Calculated properties

At the r²SCAN molecular dynamics level, the recoil ejection of Hf from the surface of a-HfO<sub>2</sub> (6.7 OH/nm²) (Hf sitting 4.27 Å below the top atom, 7-fold coordinated to substrate O, kicked straight out along the normal, lateral cell area 1.19 nm², 0 K) (remark: not checked against measurements; it passes close to another atom; a learned potential made the glass) shows a minimum recoil energy for the Hf to leave as HfO<sub>3</sub> of 26.6 eV.
According to r²SCAN+rVV10//rev-vdW-DF2, O adatom on Ir(111) precovered with 1.9 hexafluoroacetylacetonate per nm² (1.61 nm² cell, hfac: hexafluoroacetylacetonate) (remark: the same calculation in rev-vdW-DF2 missed its lab check on clean surfaces; the clean surface's cell may differ in width) has a shift in adsorption energy vs. the clean surface (positive if weaker) of 0.14 eV.
According to r2SCAN, polar o-Hf<sub>0.5</sub>Zr<sub>0.5</sub>O<sub>2</sub> co-doped on the cation sublattice with Sr (6.25%) and Nb (12.5%) (unstressed, a single quasi-random Hf<sub>13</sub>Zr<sub>13</sub>Nb<sub>4</sub>Sr<sub>2</sub>O<sub>64</sub> supercell, uniform P reversal in which polar and spacer layers trade places) (remark: the same calculation in r2SCAN+rVV10 missed its lab check; another path to the same state is lower; real films switch at far lower fields) has an intrinsic coercive field from the maximum slope of the switching path, forward of 7.3 MV/cm and an intrinsic coercive field for backward switching, from the steepest slope of the energy path of 6.6 MV/cm.
According to r²SCAN+rVV10, a capacitor at V = 0 (film: wurtzite ZnO (0001), both electrodes: TaC (111) with Ta termination) (monodomain film 8 cation layers thick, rock-salt-type TaC strained into registry with it) (remark: not checked against measurements) has an average out-of-plane polar displacement of cations relative to anions in the bulk of 0.63 Å.
According to r²SCAN-D4//ωB97X-D3(BJ), the gas-phase ligand exchange WOF4 + AlI3 → WOF3I + AlFI2 (remark: not checked against measurements) has a ΔH of reaction at 298 K of 4.7 kJ mol⁻¹.
According to HSE06-D3(BJ)//r²SCAN+rVV10, the reaction Ni* + 2 F* + 2 CH3OH(g) → Ni vacancy + Ni(OCH3)2(g) + 2 HF(g) at a top Ni atom (originally bonded to 5 F) on NiF<sub>2</sub>(110) surface (simulation cell with a 1.20 nm² cross-section parallel to the surface) (remark: r2SCAN+rVV10 missed its lab check on which materials etch) has an overall reaction energy per removed atom of 5.51 eV.
According to RPBE, Os (P6<sub>3</sub>/mmc) (pure shear stress on the (0001) plane in the [1-100] direction) has a true shear stress at a shear strain of 12.6% of 22.2 GPa, a true shear stress at a shear strain of 13.1% of 22.1 GPa, a true shear stress at a shear strain of 13.5% of 21.8 GPa, a true shear stress at a shear strain of 14% of 21.2 GPa and a true shear stress at a shear strain of 17.5% of 10.0 GPa.
According to PBEsol, the band of the Si-O stretch of OH bonded to Si (mixed with the motion of the slab's own bonds; one mode per cell) at the reacting site after the step O-Hf(OMe)3* + H2S → O-Hf(OMe)2(SH)* + MeOH (earlier: Hf(OMe)4 monomer binds at O-H and loses OMe as MeOH) on α-cristobalite SiO2(101) with 4.9 single silanols per nm² (1.6 nm² cell) (remark: such values missed their lab check in r2SCAN+rVV10; the product may have lower forms) has a harmonic vibrational wavenumber ν̃ of 924 cm-1.
At the RPBE on r²SCAN geometries level, substitutional In on the Zr site in amorphous Cu<sub>50</sub>Zr<sub>50</sub> (arithmetic mean over sites) (remark: the same calculation in r2SCAN missed its lab check; a learned potential made the glass; only 1 site gave a value; sites were chosen for an easy hop of the host's atom) shows an activation energy of the vacancy hop relative to that of Zr itself (difference in barriers minus vacancy binding) of 0.09 eV.
At the RPBE//rev-vdW-DF2 level, CH<sub>3</sub>C(CH)OH on the Al-terminated (100) surface of NiAl (remark: the same calculation in rev-vdW-DF2 missed its lab check; some starts fell apart, so it may be short-lived) shows an energy of formation from CH<sub>4</sub>(g), H<sub>2</sub>O(g) and H<sub>2</sub>(g) of 3.11 eV.
At the PBE0-D3(BJ)//ωB97X-D3(BJ) level, the gas-phase dissociative electron attachment e⁻ + YCl2(NEt2) → YCl2⁻ + NEt2 (remark: not checked against measurements) shows a thermochemical onset at 0 K of 2.31 eV.
At the transition-state theory on rev-vdW-DF2//r²SCAN+rVV10 level, the reaction N-Zr(NEtMe)3* + N2H4 → N-Zr(NEtMe)2(NHNH2)* + HNEtMe (co-reactant's ligand exchange; following N-H* + Zr(NEtMe)4 → N-Zr(NEtMe)3* + HNEtMe; the grafted Zr is bonded to one NH and one NH2 of the surface) on β-Si3N4(0001) with 6.0 NH2 and 6.0 NH per nm² (1.50 nm² cell) (remark: r2SCAN+rVV10 missed its lab check on barriers) shows a log10(k/s⁻¹) from the adsorbed state at 100 °C of -1.2, a log10(k/s⁻¹) from the adsorbed state at 200 °C of 1.8, a log10(k/s⁻¹) from the adsorbed state at 300 °C of 3.7 and a log10(k/s⁻¹) from the adsorbed state at 400 °C of 5.1.
At the rev-vdW-DF2 level, an ordered monolayer of the carboxylic acid C13H10O2 (R-COOH → RCOO* + ½ H2, R = biphenyl-4-yl) on bare Cu(100) (4.51 molecules per nm², 2 per cell) shows an average number of bonds to the surface of 3 per molecule and an average O–Cu bond length (molecule–surface) of 2.08 Å.
At the RPBE on r²SCAN geometries level, a substitutional La impurity at the Ti site in AlTi<sub>2</sub>N (P6<sub>3</sub>/mmc) (remark: not checked against measurements) shows a heat of solution of lanthanum (references: bulk La and bulk Ti) of 3.36 eV.
At the ωB97X-D3(BJ) level, gaseous Fe(CO)3(py)⁻ (doublet, anion of: tricarbonyl(pyridine)iron) shows a zero-point energy E<sub>ZP</sub> of 3.041 eV.
According to r2SCAN, an O atom (bonded to 1 In and 2 Ga; 3.69 Å from the defect) at interstitial H (charge +1; as a hydroxyl; nearest metals Ga at 2.4 Å, Ga at 2.7 Å, Ga at 2.7 Å, Ga at 3.4 Å and In at 3.5 Å) in amorphous In-Ga-Zn oxide (In:Ga:Zn = 2:3:1) (remark: such values missed their lab check; a learned potential made the glass; the sign means little, as η is near 1) has a ¹⁷O quadrupolar coupling constant C_Q of 4.26 MHz and an EFG tensor asymmetry of 0.99.